{"formula": "Au8CaGa4", "sg": "I4/mmm", "xc": "r²SCAN", "unscreened plasma frequency [eV]": 6.02, "√⟨v_F²⟩ [×10⁵ m/s]": 9.28, "ρλ [×10⁻¹⁶ Ω m²]": 13.1, "minimum plasma energy ħω_p [eV]": 5.66, "max. plasma freq. [eV]": 6.69, "ρλ product along the best axis [×10⁻¹⁶ Ω m²]": 10.8}
{"formula": "AuBa2Sb2", "sg": "C2/m", "xc": "r2SCAN+rVV10", "unscreened plasma frequency [eV]": 0.84, "√⟨v_F²⟩ [×10⁵ m/s]": 4.28, "ρλ [×10⁻¹⁶ Ω m²]": 330, "minimum plasma energy ħω_p [eV]": 0.40, "max. plasma freq. [eV]": 1.20, "ρλ product along the best axis [×10⁻¹⁶ Ω m²]": 178}
{"formula": "AgCu3", "sg": "C2/m", "xc": "r²SCAN", "unscreened plasma frequency [eV]": 8.64, "√⟨v_F²⟩ [×10⁵ m/s]": 11.5, "ρλ [×10⁻¹⁶ Ω m²]": 7.76, "minimum plasma energy ħω_p [eV]": 8.57, "max. plasma freq. [eV]": 8.73, "ρλ product along the best axis [×10⁻¹⁶ Ω m²]": 7.63}
{"formula": "AgAu7Zn2", "sg": "I4/mmm", "xc": "r²SCAN", "unscreened plasma frequency [eV]": 7.28, "√⟨v_F²⟩ [×10⁵ m/s]": 12.1, "ρλ [×10⁻¹⁶ Ω m²]": 12.0, "minimum plasma energy ħω_p [eV]": 6.92, "max. plasma freq. [eV]": 7.45, "ρλ product along the best axis [×10⁻¹⁶ Ω m²]": 11.9}